{"compound": "trigonal CuMgAs", "space_group": "P3m1", "system": "(11-20) surface, film 8.2 angstroms in thickness", "method": "HSE06 hybrid DFT", "calculated E_g (direct) [eV]": 0.696}
{"compound": "tetragonal BaHAt", "space_group": "P4/nmm", "system": "(100) surface, film 7.1 angstroms in thickness", "method": "r²SCAN+SOC", "remark": "doubtful: it includes the strain energy of another functional's geometry", "E_surf [J m⁻²]": 0.37}
{"compound": "hexagonal Sn6Ta6La", "space_group": "P6/mmm", "system": "neutral point defect La_i, 26 atoms per supercell", "method": "r2SCAN meta-GGA", "electronic density of states near the Fermi level (within about 0.4 eV) [states/eV per atom]": 0.414}
{"compound": "trigonal HgCdSSe", "space_group": "P3m1", "method": "LAK", "calculated E_g (direct) [eV]": 0.468}
{"compound": "Y3Au2Ag3", "space_group": "P-62m", "method": "r2SCAN meta-GGA", "volume per atom [Å3/atom]": 22.6}
{"compound": "monoclinic CsHSe", "space_group": "P21/m", "method": "N12-SX", "effective mass of electrons [m₀]": 0.36}
{"compound": "hexagonal Zn2Sr", "space_group": "P63/mmc", "system": "(10-10) surface, film 5.0 angstroms in thickness", "method": "SOGGA", "remark": "doubtful: it includes the strain energy of another functional's geometry", "E_surf [J m⁻²]": 0.65}
{"compound": "hexagonal AuMg3", "space_group": "P63cm", "system": "point defect Cu_Au, sublattice concentration 1/6", "method": "DFT (PBEsol)", "ΔE_sub [eV]": 1.51}